Relaxed structures from a DFT study of Zr on La's site next to interstitial O in La2O3 (P-3m1)

They can include metastable forms and reference structures, such as a clean host or a free molecule. Learned potentials proposed many of the starting structures, and made any amorphous part.

A periodic cell (La47O73Zr, charge +2, net moment 1 μB), relaxed in HSE06:
121
Lattice="0 13.5758 0 11.757 -6.7879 0 0 -6.7879 -12.2783" pbc="T T T"
O 11.559 -11.298 -11.437
O 5.885 -7.942 -11.385
O 9.775 -7.948 -11.408
O 7.833 -4.553 -11.387
O 3.898 -4.53 -11.357
O 11.755 -4.484 -11.373
O 2.034 -1.061 -11.429
O 5.892 -1.141 -11.394
O 9.726 -0.957 -11.447
O 3.975 2.274 -11.35
O 8.171 2.064 -11.347
O 1.917 5.698 -11.321
Zr 9.98 1.036 -11.088
La 7.785 -9.054 -10.76
La 0.107 -2.152 -10.832
La 5.861 -5.664 -10.734
La 9.811 -5.675 -10.749
La 1.892 -5.595 -10.739
La 7.828 -2.277 -10.735
La 3.942 -2.249 -10.732
La 11.693 -2.214 -10.746
La 5.957 1.107 -10.688
La 1.991 1.185 -10.744
La 3.889 4.542 -10.728
O 11.364 0.234 -9.561
O 9.48 2.52 -9.368
O 11.735 -6.811 -9.281
O 1.858 -3.389 -9.317
O 9.771 -3.274 -9.279
O 10.017 -9.858 -9.242
O 7.858 -6.868 -9.203
O 3.95 -6.826 -9.186
O 5.899 -3.413 -9.211
O 3.945 0.01 -9.198
O 6.026 3.319 -9.24
O 1.984 3.424 -9.19
O 7.671 -0.098 -9.066
La 3.938 -4.561 -7.712
La 7.813 -4.478 -7.689
La 5.843 -1.161 -7.675
La 1.925 -1.131 -7.721
La 9.707 -1.054 -7.739
La 3.888 2.211 -7.689
La 0.011 2.367 -7.722
La 2.095 5.602 -7.685
La 5.947 5.648 -7.689
La 0.022 9.027 -7.67
La 9.788 -7.784 -7.621
La 7.692 2.173 -7.56
O 11.704 -9.065 -7.064
O 9.813 -5.555 -7.054
O 3.853 -2.312 -7.073
O 1.91 1.142 -7.078
O 0.008 4.655 -7.136
O 1.933 7.886 -7.124
O 5.895 -5.666 -7.045
O 7.827 -2.264 -6.997
O 9.776 1.187 -6.979
O 3.996 4.483 -7.043
O 7.905 4.477 -7.021
O 5.788 1.081 -6.933
O 3.911 -4.554 -5.282
O 1.937 -1.122 -5.309
O 0.006 2.362 -5.29
O 2.03 5.653 -5.273
O 0.031 9.049 -5.273
O 9.792 -7.846 -5.226
O 7.831 -4.52 -5.237
O 5.834 -1.174 -5.196
O 9.783 -1.11 -5.245
O 3.882 2.252 -5.241
O 5.925 5.652 -5.245
O 7.781 2.222 -5.147
La 5.877 -5.654 -4.59
La 9.821 -5.584 -4.604
La 0.004 -2.259 -4.61
La 3.855 -2.289 -4.607
La 7.823 -2.251 -4.584
La 1.924 1.132 -4.614
La 9.818 1.143 -4.57
La 3.973 4.492 -4.577
La 7.858 4.504 -4.587
La 0.018 4.616 -4.648
La 1.96 7.92 -4.594
La 5.801 1.09 -4.52
O 3.851 -0.001 -3.054
O 0.045 0.058 -3.116
O 5.83 3.399 -3.058
O 9.833 3.429 -3.104
O 0.05 6.818 -3.146
O 1.934 10.233 -3.115
O 5.863 -3.451 -3.02
O 9.8 -3.421 -3.026
O 7.826 -0.081 -2.994
O 1.967 3.399 -3.044
O 3.968 6.807 -3.026
O 7.874 6.823 -3.001
La 7.887 -4.573 -1.575
La 5.868 -1.162 -1.557
La 9.764 -1.149 -1.554
La 0.038 2.336 -1.649
La 9.775 5.627 -1.647
La 2.022 5.706 -1.594
La 1.946 -1.091 -1.541
La 7.82 2.227 -1.546
La 3.902 2.276 -1.536
La 5.895 5.663 -1.54
La 0.018 9.078 -1.547
La 3.984 9.061 -1.521
O 9.914 -5.707 -0.887
O 3.881 -2.244 -0.865
O 5.859 1.112 -0.896
O 9.816 1.123 -0.912
O 3.937 4.528 -0.881
O 7.857 4.491 -0.91
O 0.049 4.587 -0.933
O 11.725 4.559 -0.875
O 1.979 7.975 -0.902
O 7.808 -2.335 -0.849
O 1.916 1.176 -0.84
O 5.953 7.943 -0.82

A periodic cell (La47O73Zr, charge +1), relaxed in HSE06:
121
Lattice="0 13.5758 0 11.757 -6.7879 0 0 -6.7879 -12.2783" pbc="T T T"
O 11.735 -11.28 -11.378
O 5.914 -7.903 -11.359
O 9.779 -7.917 -11.406
O 7.851 -4.526 -11.407
O 5.884 -1.133 -11.395
O 9.813 -1.129 -11.422
O 1.958 -1.035 -11.429
O 0.058 2.229 -11.435
O 7.79 2.222 -11.447
O 3.98 2.339 -11.413
O 3.934 -4.5 -11.35
O 1.974 5.7 -11.331
La 0.011 -2.216 -10.751
La 9.784 1.137 -10.753
La 7.85 -9.09 -10.743
La 1.951 -5.6 -10.697
La 5.896 -5.643 -10.719
La 9.815 -5.642 -10.738
La 7.853 -2.264 -10.743
La 11.755 -2.273 -10.741
La 3.899 -2.23 -10.732
La 5.879 1.103 -10.668
La 2.021 1.188 -10.718
La 3.952 4.583 -10.603
O 9.83 -3.4 -9.275
O 1.938 -3.324 -9.254
O 3.916 0.063 -9.254
O 9.718 -10.195 -9.248
O 3.968 -6.784 -9.215
O 7.862 -6.765 -9.164
O 11.727 -6.749 -9.212
O 5.931 -3.385 -9.166
O 7.821 -0.01 -9.237
O 11.694 -0.005 -9.217
O 5.91 3.35 -9.211
O 1.978 3.351 -9.241
La 9.735 -7.873 -7.705
La 11.741 -4.554 -7.69
La 3.924 -4.532 -7.7
La 7.797 -4.518 -7.652
La 5.901 -1.173 -7.662
La 1.935 -1.145 -7.681
La 9.826 -1.116 -7.715
La 7.821 2.264 -7.684
La 11.719 2.264 -7.721
La 1.947 5.62 -7.724
La 5.887 5.666 -7.675
La 3.922 2.219 -7.645
O 11.697 -9.025 -7.07
O 3.915 -2.255 -7.063
O 11.748 -2.295 -7.065
O 3.925 4.494 -7.084
O 1.943 7.896 -7.121
O 5.864 -5.656 -7.007
O 9.756 -5.615 -6.991
O 7.879 -2.249 -7
O 1.946 1.106 -7.017
O 5.884 1.077 -7
O 9.773 1.135 -7.045
O 7.833 4.514 -7.019
O 3.879 -4.544 -5.287
O 11.731 2.252 -5.331
O 1.943 5.592 -5.34
O 5.88 5.641 -5.272
O 9.719 -7.861 -5.231
O 11.744 -4.55 -5.238
O 1.938 -1.169 -5.226
O 5.883 -1.204 -5.167
O 9.846 -1.105 -5.247
O 3.922 2.192 -5.222
O 7.821 2.257 -5.222
O 7.757 -4.487 -5.135
La 11.654 -9.028 -4.665
La 1.947 7.825 -4.673
La 9.754 -5.608 -4.564
La 3.905 -2.304 -4.578
La 7.937 -2.21 -4.589
La 1.935 1.098 -4.569
La 5.886 1.095 -4.564
La 9.807 1.164 -4.6
La 0.022 4.488 -4.597
La 3.912 4.499 -4.601
La 7.8 4.517 -4.581
La 5.782 -5.703 -4.531
O 1.556 9.932 -3.404
O 3.913 6.568 -3.225
O 9.818 -3.354 -3.109
O 7.85 -0.019 -3.076
O 1.955 3.411 -3.082
O 9.828 3.396 -3.098
O 0.023 0.015 -3.03
O 3.895 -0.048 -2.967
O 5.865 3.397 -3.045
O 0.104 6.827 -3.04
O 7.72 6.819 -2.99
O 5.51 -3.585 -2.741
O 2.626 10.39 -2.574
La 7.752 -4.568 -1.553
La 9.799 -1.134 -1.555
La 7.842 2.264 -1.552
La 5.857 5.649 -1.552
La 2.012 5.728 -1.585
La 9.816 5.662 -1.56
La 11.75 -4.487 -1.542
La 5.86 -1.134 -1.516
La 1.975 -1.046 -1.46
La 3.927 2.283 -1.535
La 0.028 9.032 -1.549
Zr 4.046 9.239 -1.228
O 2.306 8.109 -1.017
O 9.772 -5.635 -0.929
O 7.824 -2.294 -0.946
O 5.879 1.128 -0.888
O 9.822 1.138 -0.918
O 3.902 4.53 -0.867
O 7.843 4.527 -0.914
O 0.027 4.568 -0.904
O 5.646 7.97 -0.878
O 0.031 11.309 -0.902
O 1.957 1.196 -0.837
O 3.982 -2.345 -0.71

A periodic cell (La47O73Zr, charge -1), relaxed in HSE06:
121
Lattice="0 13.5758 0 11.757 -6.7879 0 0 -6.7879 -12.2783" pbc="T T T"
O 9.797 -7.828 -11.494
O 5.805 -1.173 -11.475
O 2.032 5.614 -11.475
O 5.902 -7.911 -11.384
O 3.913 -4.545 -11.375
O 7.825 -4.508 -11.4
O 1.935 -1.123 -11.385
O 3.924 2.243 -11.376
O 0.012 2.28 -11.4
O 11.539 -11.438 -11.331
O 9.797 -0.877 -11.334
O 8.055 2.138 -11.331
Zr 9.797 1.134 -11.016
La 9.797 -5.607 -10.759
La 7.899 -9.04 -10.711
La 11.695 -9.04 -10.711
La 1.936 -5.715 -10.704
La 5.878 -5.656 -10.722
La 3.879 -2.283 -10.745
La 7.799 -2.208 -10.708
La 1.96 1.132 -10.722
La 5.901 1.073 -10.704
La 3.958 4.505 -10.745
La 0.039 4.579 -10.708
O 9.797 -9.652 -9.264
O 1.886 -3.433 -9.27
O 9.797 -3.315 -9.291
O 5.951 3.355 -9.27
O 3.917 -6.794 -9.206
O 7.846 -6.782 -9.222
O 11.749 -6.782 -9.222
O 5.888 -3.393 -9.212
O 7.387 -0.26 -9.248
O 3.92 -0.006 -9.206
O 1.949 3.395 -9.212
O 0.45 6.528 -9.248
O 9.797 1.136 -9.085
La 9.797 -7.877 -7.7
La 3.881 -4.558 -7.687
La 7.826 -4.477 -7.701
La 1.923 -1.151 -7.693
La 5.846 -1.149 -7.686
La 9.797 -1.001 -7.728
La 3.956 2.23 -7.687
La 7.938 2.205 -7.729
La 11.656 2.205 -7.729
La 0.011 2.311 -7.701
La 1.99 5.638 -7.686
La 5.915 5.637 -7.693
O 5.875 -5.659 -7.054
O 9.797 -5.566 -7.057
O 1.962 1.129 -7.054
O 11.749 -9.105 -7.025
O 3.85 -2.311 -7.038
O 7.883 -2.223 -7.024
O 11.711 -2.223 -7.024
O 5.931 1.15 -7.013
O 3.988 4.477 -7.038
O 7.846 4.471 -7.026
O 1.906 7.938 -7.013
O 9.797 1.148 -6.667
O 7.823 -4.511 -5.272
O 1.952 -1.131 -5.259
O 0.014 2.277 -5.271
O 5.886 5.657 -5.259
O 9.797 -7.879 -5.239
O 3.91 -4.544 -5.246
O 5.845 -1.147 -5.212
O 9.797 -1.135 -5.166
O 3.927 2.244 -5.246
O 1.992 5.641 -5.211
O 7.814 2.272 -5.144
O 0.023 9.06 -5.143
La 11.744 -9.053 -4.605
La 5.883 -5.659 -4.602
La 9.797 -5.62 -4.621
La 3.894 -2.283 -4.589
La 7.847 -2.248 -4.604
La 11.747 -2.248 -4.604
La 1.955 1.129 -4.602
La 5.892 1.125 -4.586
La 3.944 4.505 -4.589
La 7.85 4.523 -4.606
La 1.945 7.913 -4.586
La 9.797 1.143 -4.441
O 5.894 -3.45 -3.062
O 9.797 -3.429 -3.091
O 0.01 0.039 -3.084
O 1.943 3.338 -3.061
O 9.797 3.501 -3.063
O 7.827 6.827 -3.084
O 3.868 -0.004 -3.034
O 7.794 -0.045 -3.025
O 5.85 3.427 -3.032
O 0.043 6.743 -3.025
O 3.969 6.784 -3.034
O 1.988 10.215 -3.032
La 7.835 -4.537 -1.608
La 1.991 -1.136 -1.564
La 9.797 -1.124 -1.563
La 0.002 2.251 -1.608
La 5.846 5.652 -1.564
La 9.797 5.661 -1.614
La 5.908 -1.133 -1.545
La 3.889 2.246 -1.54
La 7.807 2.303 -1.536
La 1.929 5.655 -1.545
La 3.948 9.034 -1.54
La 0.03 9.09 -1.536
O 9.797 -5.656 -0.971
O 9.797 1.188 -0.968
O 3.969 -2.287 -0.904
O 7.851 -2.31 -0.878
O 11.743 -2.311 -0.878
O 1.914 1.143 -0.856
O 5.873 1.135 -0.894
O 3.869 4.501 -0.904
O 7.867 4.564 -0.879
O 11.727 4.564 -0.879
O 1.964 7.923 -0.894
O 5.923 7.931 -0.856

A periodic cell (La47O73Zr, charge +2, net moment 1 μB), relaxed in DD-r2SCAN (22.5% exact exchange):
121
Lattice="0 13.59 0 11.7693 -6.795 0 0 -6.795 -12.2225" pbc="T T T"
O 11.555 -11.324 -11.363
O 2.027 -1.072 -11.366
O 9.738 -0.966 -11.385
O 5.891 -7.956 -11.325
O 9.785 -7.967 -11.343
O 7.833 -4.558 -11.332
O 3.896 -4.539 -11.298
O 11.763 -4.501 -11.313
O 5.895 -1.144 -11.339
O 8.176 2.066 -11.292
O 3.973 2.269 -11.294
O 1.913 5.696 -11.257
Zr 9.975 1.024 -11.024
La 0.102 -2.166 -10.771
La 7.793 -9.071 -10.704
La 5.863 -5.675 -10.678
La 9.81 -5.684 -10.69
La 1.894 -5.611 -10.675
La 3.944 -2.255 -10.674
La 7.832 -2.282 -10.682
La 11.705 -2.232 -10.683
La 1.989 1.178 -10.684
La 3.893 4.539 -10.667
La 5.96 1.105 -10.638
O 11.368 0.222 -9.49
O 1.864 -3.399 -9.261
O 9.487 2.513 -9.317
O 10.017 -9.881 -9.189
O 7.863 -6.866 -9.163
O 3.944 -6.829 -9.151
O 11.742 -6.821 -9.221
O 5.897 -3.412 -9.17
O 9.775 -3.303 -9.234
O 3.948 0.003 -9.158
O 6.011 3.323 -9.193
O 1.976 3.418 -9.153
O 7.699 -0.086 -9.04
La 3.934 -4.567 -7.683
La 7.82 -4.487 -7.661
La 1.923 -1.139 -7.687
La 9.718 -1.054 -7.705
La 3.891 2.212 -7.66
La 0.005 2.355 -7.691
La 2.081 5.604 -7.658
La 5.945 5.649 -7.66
La 9.797 -7.798 -7.589
La 5.844 -1.168 -7.642
La 0.014 9.027 -7.636
La 7.695 2.172 -7.524
O 0.001 4.647 -7.107
O 1.929 7.887 -7.091
O 11.711 -9.083 -7.032
O 5.895 -5.675 -7.02
O 9.816 -5.57 -7.018
O 3.858 -2.315 -7.04
O 7.83 -2.268 -6.972
O 1.912 1.136 -7.047
O 3.988 4.488 -7.018
O 7.909 4.479 -6.997
O 5.791 1.076 -6.904
O 9.778 1.188 -6.939
O 3.91 -4.563 -5.254
O 1.934 -1.131 -5.275
O 0.002 2.35 -5.257
O 9.8 -7.864 -5.192
O 7.834 -4.528 -5.21
O 5.837 -1.177 -5.168
O 9.79 -1.116 -5.215
O 3.884 2.252 -5.212
O 2.021 5.652 -5.244
O 5.924 5.653 -5.221
O 0.028 9.049 -5.234
O 7.781 2.224 -5.113
La 5.879 -5.664 -4.566
La 9.823 -5.598 -4.574
La 0 -2.27 -4.581
La 3.86 -2.295 -4.576
La 7.827 -2.257 -4.557
La 1.925 1.128 -4.587
La 3.967 4.496 -4.551
La 7.858 4.509 -4.557
La 0.01 4.606 -4.617
La 1.962 7.921 -4.565
La 5.805 1.087 -4.489
La 9.819 1.138 -4.534
O 0.036 0.044 -3.087
O 9.837 3.42 -3.082
O 0.037 6.81 -3.109
O 1.94 10.231 -3.086
O 5.864 -3.45 -3.011
O 9.809 -3.427 -3.014
O 7.832 -0.079 -2.987
O 3.849 -0.007 -3.038
O 1.964 3.395 -3.032
O 5.837 3.404 -3.039
O 3.962 6.808 -3.02
O 7.874 6.823 -2.998
La 7.89 -4.58 -1.57
La 5.869 -1.168 -1.553
La 9.778 -1.155 -1.55
La 0.03 2.325 -1.637
La 9.788 5.626 -1.643
La 2.014 5.703 -1.588
La 1.941 -1.101 -1.532
La 7.824 2.228 -1.546
La 3.899 2.274 -1.53
La 5.896 5.663 -1.54
La 0.013 9.075 -1.541
La 3.977 9.067 -1.518
O 9.914 -5.721 -0.878
O 3.883 -2.251 -0.858
O 5.858 1.108 -0.897
O 9.818 1.116 -0.907
O 3.936 4.528 -0.88
O 7.863 4.496 -0.909
O 0.045 4.576 -0.923
O 11.734 4.553 -0.868
O 1.977 7.972 -0.897
O 7.814 -2.34 -0.849
O 1.911 1.171 -0.831
O 5.953 7.949 -0.824

A periodic cell (La47O73Zr, charge +1), relaxed in DD-r2SCAN (22.5% exact exchange):
121
Lattice="0 13.59 0 11.7693 -6.795 0 0 -6.795 -12.2225" pbc="T T T"
O 7.864 -4.535 -11.353
O 9.827 -1.138 -11.363
O 1.966 -1.044 -11.368
O 0.06 2.227 -11.375
O 7.805 2.222 -11.39
O 3.988 2.33 -11.359
O 11.753 -11.298 -11.319
O 5.92 -7.915 -11.304
O 9.794 -7.93 -11.349
O 3.939 -4.509 -11.295
O 5.895 -1.132 -11.34
O 1.983 5.696 -11.276
La 7.86 -9.1 -10.688
La 5.906 -5.652 -10.665
La 9.826 -5.654 -10.683
La 7.863 -2.271 -10.688
La 0.014 -2.224 -10.692
La 3.913 -2.238 -10.672
La 9.8 1.131 -10.697
La 2.023 1.18 -10.662
La 0.005 4.517 -10.684
La 1.958 -5.616 -10.641
La 5.892 1.104 -10.614
La 3.962 4.578 -10.549
O 9.74 -10.205 -9.199
O 3.971 -6.791 -9.172
O 11.752 -6.762 -9.171
O 9.834 -3.41 -9.22
O 1.946 -3.338 -9.205
O 7.837 -0.012 -9.19
O 11.718 -0.014 -9.179
O 3.927 0.054 -9.201
O 1.982 3.35 -9.193
O 5.917 3.351 -9.171
O 7.872 -6.778 -9.131
O 5.936 -3.386 -9.138
La 9.752 -7.89 -7.675
La 11.758 -4.561 -7.655
La 3.93 -4.539 -7.675
La 1.944 -1.147 -7.652
La 9.835 -1.124 -7.68
La 11.739 2.265 -7.689
La 1.952 5.624 -7.695
La 7.816 -4.524 -7.621
La 5.908 -1.172 -7.631
La 3.931 2.22 -7.614
La 7.837 2.262 -7.648
La 5.898 5.672 -7.645
O 3.935 4.498 -7.056
O 1.949 7.899 -7.092
O 11.715 -9.037 -7.043
O 5.877 -5.661 -6.983
O 9.772 -5.628 -6.962
O 3.924 -2.26 -7.036
O 7.886 -2.255 -6.968
O 11.763 -2.299 -7.031
O 1.953 1.107 -6.985
O 5.896 1.079 -6.968
O 9.79 1.13 -7.013
O 7.844 4.515 -6.991
O 3.886 -4.552 -5.267
O 11.75 2.252 -5.3
O 1.95 5.594 -5.307
O 9.733 -7.876 -5.206
O 11.76 -4.556 -5.202
O 1.944 -1.171 -5.198
O 9.855 -1.114 -5.212
O 3.929 2.196 -5.192
O 7.837 2.257 -5.189
O 5.889 5.648 -5.242
O 7.772 -4.495 -5.107
O 5.892 -1.205 -5.139
La 11.671 -9.037 -4.638
La 3.912 -2.311 -4.554
La 7.939 -2.219 -4.555
La 9.825 1.159 -4.569
La 0.026 4.493 -4.567
La 3.922 4.501 -4.576
La 7.812 4.522 -4.551
La 1.959 7.831 -4.644
La 5.791 -5.703 -4.505
La 9.769 -5.623 -4.534
La 1.942 1.095 -4.54
La 5.897 1.096 -4.534
O 1.569 9.949 -3.395
O 3.921 6.594 -3.201
O 9.824 -3.37 -3.076
O 7.858 -0.02 -3.055
O 1.967 3.414 -3.059
O 9.845 3.397 -3.074
O 3.901 -0.054 -2.958
O 0.021 0.004 -3.021
O 5.871 3.401 -3.035
O 0.099 6.826 -3.029
O 7.749 6.816 -2.981
O 5.525 -3.588 -2.748
O 2.639 10.386 -2.554
La 7.776 -4.572 -1.554
La 9.814 -1.139 -1.552
La 7.855 2.261 -1.552
La 2.019 5.727 -1.577
La 9.829 5.66 -1.558
La 11.765 -4.496 -1.538
La 1.983 -1.057 -1.46
La 5.869 -1.139 -1.516
La 3.932 2.283 -1.533
La 5.867 5.655 -1.549
La 0.033 9.039 -1.545
Zr 4.054 9.235 -1.226
O 2.31 8.112 -1.012
O 9.788 -5.648 -0.925
O 7.834 -2.298 -0.945
O 5.887 1.125 -0.891
O 9.838 1.136 -0.916
O 3.914 4.533 -0.864
O 7.852 4.527 -0.914
O 0.031 4.568 -0.901
O 5.659 7.98 -0.882
O 0.039 11.314 -0.9
O 1.962 1.187 -0.839
O 3.996 -2.363 -0.709

A periodic cell (La47O73Zr, charge -1), relaxed in DD-r2SCAN (22.5% exact exchange):
121
Lattice="0 13.59 0 11.7693 -6.795 0 0 -6.795 -12.2225" pbc="T T T"
O 9.808 -7.843 -11.438
O 5.818 -1.169 -11.418
O 2.028 5.626 -11.418
O 11.55 -11.449 -11.279
O 5.907 -7.919 -11.326
O 3.917 -4.547 -11.317
O 7.834 -4.513 -11.342
O 1.939 -1.124 -11.326
O 9.808 -0.876 -11.282
O 8.065 2.141 -11.279
O 3.929 2.248 -11.317
O 0.011 2.282 -11.342
Zr 9.808 1.136 -10.971
La 7.905 -9.051 -10.659
La 11.71 -9.051 -10.659
La 1.938 -5.716 -10.651
La 5.884 -5.661 -10.667
La 9.808 -5.62 -10.702
La 3.889 -2.281 -10.687
La 7.811 -2.211 -10.657
La 1.962 1.134 -10.667
La 5.908 1.079 -10.651
La 3.957 4.514 -10.687
La 0.035 4.584 -10.657
O 9.808 -9.683 -9.21
O 3.916 -6.803 -9.167
O 7.861 -6.791 -9.182
O 11.754 -6.791 -9.182
O 1.889 -3.434 -9.227
O 5.893 -3.389 -9.173
O 9.808 -3.319 -9.244
O 7.416 -0.248 -9.196
O 3.929 -0.008 -9.167
O 1.953 3.406 -9.173
O 5.957 3.361 -9.227
O 0.43 6.547 -9.196
O 9.808 1.139 -9.044
La 9.808 -7.886 -7.663
La 3.883 -4.56 -7.66
La 7.838 -4.479 -7.672
La 1.925 -1.153 -7.665
La 5.854 -1.149 -7.651
La 9.808 -0.995 -7.704
La 3.963 2.235 -7.66
La 7.952 2.205 -7.704
La 11.663 2.205 -7.704
La 0.008 2.316 -7.672
La 1.992 5.646 -7.651
La 5.921 5.642 -7.665
O 11.762 -9.112 -6.995
O 5.882 -5.664 -7.031
O 9.808 -5.572 -7.024
O 3.855 -2.311 -7.011
O 7.892 -2.226 -6.994
O 11.724 -2.226 -6.994
O 1.963 1.131 -7.031
O 5.936 1.154 -6.985
O 3.991 4.484 -7.011
O 7.853 4.478 -6.995
O 1.91 7.949 -6.985
O 9.808 1.149 -6.632
O 9.808 -7.888 -5.204
O 3.917 -4.547 -5.22
O 7.831 -4.516 -5.239
O 1.956 -1.131 -5.231
O 5.853 -1.146 -5.184
O 3.929 2.248 -5.22
O 0.014 2.279 -5.239
O 1.993 5.649 -5.184
O 5.89 5.664 -5.231
O 9.808 -1.136 -5.134
O 7.823 2.276 -5.115
O 0.023 9.071 -5.115
La 11.761 -9.064 -4.579
La 5.887 -5.664 -4.58
La 9.808 -5.626 -4.592
La 3.901 -2.284 -4.561
La 7.856 -2.248 -4.578
La 11.759 -2.248 -4.578
La 1.959 1.131 -4.58
La 5.898 1.13 -4.559
La 3.945 4.511 -4.561
La 7.855 4.526 -4.579
La 1.948 7.925 -4.559
La 9.808 1.146 -4.41
O 9.808 -3.427 -3.073
O 0.014 0.035 -3.067
O 7.832 6.83 -3.067
O 5.894 -3.445 -3.048
O 3.878 -0.001 -3.022
O 7.801 -0.041 -3.009
O 1.952 3.35 -3.048
O 5.857 3.428 -3.021
O 9.808 3.496 -3.043
O 0.045 6.754 -3.009
O 3.968 6.794 -3.022
O 1.989 10.223 -3.021
La 7.842 -4.539 -1.607
La 1.989 -1.134 -1.562
La 9.808 -1.128 -1.563
La 0.004 2.256 -1.607
La 5.857 5.661 -1.562
La 9.808 5.667 -1.614
La 5.91 -1.133 -1.544
La 3.897 2.251 -1.538
La 7.817 2.302 -1.536
La 1.936 5.662 -1.544
La 3.949 9.046 -1.538
La 0.028 9.097 -1.536
O 9.808 -5.661 -0.974
O 9.808 1.184 -0.966
O 3.967 -2.286 -0.903
O 7.856 -2.312 -0.879
O 11.759 -2.312 -0.879
O 1.918 1.148 -0.856
O 5.879 1.138 -0.891
O 3.879 4.509 -0.903
O 7.876 4.567 -0.879
O 11.739 4.567 -0.879
O 1.967 7.933 -0.891
O 5.928 7.943 -0.856

A periodic cell (La47O73Zr, charge +2, net moment 1 μB), relaxed in r2SCAN:
121
Lattice="0 13.632 0 11.8057 -6.816 0 0 -6.816 -12.2535" pbc="T T T"
O 11.604 -11.362 -11.393
O 9.815 -7.984 -11.376
O 7.859 -4.572 -11.36
O 2.03 -1.077 -11.395
O 5.911 -1.15 -11.368
O 9.772 -0.972 -11.409
O 5.92 -7.986 -11.345
O 3.914 -4.556 -11.33
O 11.799 -4.511 -11.343
O 8.184 2.058 -11.333
O 3.98 2.275 -11.325
O 1.924 5.713 -11.287
Zr 10.019 1.028 -11.041
La 0.095 -2.177 -10.789
La 7.835 -9.108 -10.712
La 5.886 -5.696 -10.702
La 9.842 -5.698 -10.714
La 1.909 -5.629 -10.699
La 3.951 -2.266 -10.7
La 7.856 -2.288 -10.707
La 11.746 -2.239 -10.708
La 5.961 1.102 -10.657
La 1.99 1.179 -10.709
La 3.911 4.55 -10.692
O 11.415 0.222 -9.512
O 9.46 2.512 -9.386
O 1.879 -3.404 -9.291
O 9.806 -3.313 -9.258
O 10.072 -9.915 -9.182
O 7.89 -6.887 -9.182
O 3.956 -6.848 -9.175
O 11.782 -6.838 -9.248
O 5.916 -3.423 -9.192
O 3.965 0.005 -9.185
O 6.021 3.329 -9.216
O 1.982 3.429 -9.175
O 7.721 -0.091 -9.062
La 3.94 -4.578 -7.705
La 7.843 -4.506 -7.683
La 5.865 -1.172 -7.663
La 1.933 -1.139 -7.707
La 9.747 -1.063 -7.727
La 3.905 2.224 -7.679
La 11.796 2.248 -7.675
La 0.006 2.361 -7.712
La 2.083 5.629 -7.682
La 5.959 5.669 -7.68
La 9.826 -7.829 -7.614
La 7.725 2.184 -7.551
O 3.871 -2.319 -7.056
O 1.921 1.142 -7.064
O 0 4.662 -7.125
O 1.924 7.921 -7.118
O 11.758 -9.101 -7.043
O 5.909 -5.692 -7.039
O 9.849 -5.589 -7.038
O 7.856 -2.278 -6.99
O 9.805 1.184 -6.953
O 3.997 4.507 -7.035
O 7.925 4.496 -7.011
O 5.811 1.08 -6.923
O 3.918 -4.575 -5.267
O 1.943 -1.131 -5.285
O 0.002 2.36 -5.271
O 2.026 5.676 -5.26
O 0.019 9.083 -5.254
O 9.828 -7.891 -5.206
O 7.858 -4.546 -5.225
O 5.857 -1.181 -5.181
O 9.82 -1.121 -5.229
O 3.898 2.262 -5.224
O 5.939 5.672 -5.231
O 7.808 2.231 -5.123
La 5.894 -5.682 -4.578
La 9.855 -5.618 -4.588
La 0 -2.275 -4.591
La 3.872 -2.299 -4.584
La 7.853 -2.267 -4.569
La 1.933 1.134 -4.595
La 3.977 4.513 -4.561
La 7.88 4.522 -4.565
La 0.011 4.622 -4.628
La 1.958 7.953 -4.583
La 5.824 1.09 -4.5
La 9.85 1.142 -4.542
O 0.034 0.048 -3.096
O 9.868 3.431 -3.087
O 0.037 6.836 -3.124
O 1.945 10.262 -3.097
O 5.894 -3.467 -3.014
O 9.834 -3.439 -3.023
O 7.857 -0.087 -2.988
O 3.861 -0.007 -3.047
O 1.969 3.409 -3.041
O 5.855 3.414 -3.044
O 3.978 6.831 -3.022
O 7.898 6.847 -3.002
La 7.911 -4.594 -1.588
La 9.806 -1.159 -1.554
La 7.849 2.236 -1.55
La 0.031 2.331 -1.642
La 9.818 5.647 -1.645
La 2.018 5.72 -1.592
La 5.897 -1.176 -1.55
La 1.952 -1.104 -1.537
La 3.916 2.279 -1.537
La 5.913 5.68 -1.545
La 0.012 9.107 -1.548
La 3.988 9.091 -1.525
O 9.943 -5.735 -0.879
O 3.9 -2.259 -0.862
O 5.88 1.107 -0.897
O 9.85 1.122 -0.91
O 3.946 4.541 -0.883
O 7.888 4.51 -0.911
O 0.042 4.589 -0.925
O 11.773 4.57 -0.871
O 1.981 7.997 -0.9
O 7.845 -2.355 -0.84
O 1.921 1.174 -0.836
O 5.972 7.974 -0.822
